Calculated properties

Si2 Zn1 Zr2 (space group C2/m) | r²SCAN | electric field gradient Vzz at Zn 2.86 ×10²¹ V/m² | (Vxx − Vyy)/Vzz at the Zn site 0.43 | modulus of the zinc nuclear quadrupole coupling e²Qq/h 8.43 MHz | highest zero-field quadrupole resonance frequency of the Zn nuclei 2.45 MHz
CaBiO2At (space group I4mm) | r²SCAN | electric field gradient Vzz at Ca 2.71 ×10²¹ V/m² | (Vxx − Vyy)/Vzz at the Ca site 0.00 | modulus of the calcium nuclear quadrupole coupling e²Qq/h 2.67 MHz | highest zero-field quadrupole resonance frequency of the Ca nuclei 0.573 MHz | electric field gradient Vzz at Bi -16.3 ×10²¹ V/m² | (Vxx − Vyy)/Vzz at the Bi site 0.00
V3MoB4 (space group Pmm2) | r²SCAN | shortest B–B bond length 1.80 Å | dNN(V–B) 2.24 Å | dNN(Mo–B) 2.28 Å
Sr3CaNi2W2O12 (space group P1) | r2SCAN+U | Ni 3d PDOS per atom integrated over occupied states 8.2 | mean energy of the filled nickel 3d states measured from the valence band edge -2.36 eV | W 5d PDOS per atom integrated over occupied states 3.0 | mean energy of the filled tungsten 5d states measured from the valence band edge -4.34 eV | O 2p PDOS per atom integrated over occupied states 5.1 | mean energy of the filled oxygen 2p states measured from the valence band edge -2.35 eV
Au2 In3 Pd1 Sc3 (space group P-62m) | r²SCAN | λ at the reflectance dip 470 nm | R at the reflectance dip 45 %
O8 Pd3 Sb1 (space group R-3m) | r²SCAN | hyperbolic spectral bandwidth Δ(ħω) 0.28 eV | absorptive part ε2 of the interband dielectric function averaged from 800 to 2500 nm 2.1
Au1 In1 Ni1 Sc1 (space group F-43m) | r²SCAN | CIELAB lightness L* 73 | a* (CIELAB colour) 4 | b* (CIELAB color) 7 | CIELAB chroma C* 8
BaCm2F8 (space group C2/m) | r²SCAN | atomic volume 15.2 Å³/atom